PET-OMat-S (machine-learned potential) run on NaLiNb2O6 (space group R3), +1% biaxial strain in the (11-20) plane finished: volume = 12 Å³/atom
PBEsol run on W2MoSi6 (space group C222) finished: volume = 13 Å³/atom